Computed values

[DFT (LDA)] MnPdPtNi in Pmmm (remark: doubtful: it includes the strain energy of another functional's geometry): formation energy per atom = -0.05 eV per atom
[PET-OMat-S (machine-learned potential)] Pt2Au2CdGe in P-6m2, at 3 GPa: volume per atom = 17.1 Å^3/atom
[DFT-HSE06] InSc2N3 in P-3m1, no. 164, -2% strain applied along the [0001] axis: calculated bandgap energy = 2.22 eV
[PET-OMat-S+D3(BJ) (machine-learned potential)] ZnGeN2 in R3m: formation energy per atom = -0.16 eV per atom
[MACE-MPA-0 (machine-learned potential)] Ti3BaO6 in P4/mmm, no. 123 (remark: without LO-TO splitting): maximum zone-center phonon frequency (no LO-TO splitting) = 728 cm^-1
[optB88-vdW] AlCu2Ag in R3m, no. 160: volume per atom = 14.3 Å^3/atom
[LDA (VWN)] zinc-blende GeC in F-43m: calculated bandgap energy = 1.59 eV
[DFT-PBE] cubic perovskite SnPbO3: formation energy per atom = -1.32 eV per atom
[DFT-PBEsol] AlNiCo in I4mm, no. 107, +3% strain applied along the [110] axis: magnetization M = 0.41 Bohr magnetons per atom
[GFN1-xTB (tight binding)] WNbS4 in Cm, no. 8: volume per atom = 16.3 Å^3/atom
[WC] Cu7AgO4 in P2/m, no. 10: calculated direct gap Eg,dir = 0.503 eV
[DFT-r2SCAN] Zn6AuNi5 in Pmmm, no. 47: density of states N(E) averaged over approximately EF ± 0.4 eV = 0.320 states/eV per atom
[DFT-r2SCAN] Sn2BaCaO6 in P4/mmm, no. 123, lattice fixed to that of CaPbSn2O6 (remark: doubtful): hole conductivity effective mass (directional harmonic mean) = 1.104 mₑ
[DFT-PBE] V2O5, two-dimensional crystal, uniaxial Δa/a0 = +2.4%, with a the shortest lattice vector (remark: doubtful): hole conductivity effective mass (directional harmonic mean) = 5.138 mₑ
[SevenNet-l3i5 (machine-learned potential)] bcc Ni (remark: doubtful: the cell is unstable against strain in DFT): second-order elastic constant C11 = 195.9 GPa, second-order elastic constant C12 = 240.4 GPa, second-order elastic constant C44 = 146.5 GPa
[DFT (LDA)] ScGe2SbTe5 in P3m1, no. 156: calculated direct gap Eg,dir = 0.380 eV
[PET-OMat-S (machine-learned potential)] W2Ta3C5 in C2/m, no. 12: formation energy per atom = -0.28 eV per atom
[PET-MAD-S 1.6 (machine-learned potential)] ordered MgSe0.75Te0.25 in Cm, no. 8, biaxial ε∥ = +3%, (001) plane: strain energy per atom = 9.254 meV/atom, mean in-plane stress (negative in compression) = 1.739 GPa
[GFN1-xTB (tight binding)] SnGe2Si in Cm, -3% uniaxial strain along [100]: strain energy per atom = 6.621 meV/atom, longitudinal stress in uniaxial tension (+) or compression (−) = -2.670 GPa
[PBE+D3(BJ)] Al4Ga4P7As in P3m1, no. 156, -0.5% strain applied along the [0001] axis: electron effective mass m* = 0.33 mₑ
[DFT-PBEsol] Nb2CaSrO6 in Fm-3m, no. 225: volume per atom = 12.8 Å^3/atom
[DFT-PBE] ordered ZnSe0.5Te0.5 in P3m1, no. 156: second-order elastic constant C13 = 26.20 GPa, second-order elastic constant C33 = 95.90 GPa, second-order elastic constant C44 = 19.77 GPa, νH = 0.290, isotropic aggregate VP = 3.878 km/s, transverse acoustic velocity vT in polycrystalline form = 2.109 km/s
[DFT-PBEsol] hexagonal CdSe: incompressibility = 52 GPa [expt.: bulk modulus 53.2 GPa (ultrasonics)]
[PBE0@PBE] ordered InTe0.5Se0.5 in Cm, no. 8, sheared by +1.12% between the [001] and [010] axes: calculated bandgap energy = 1.44 eV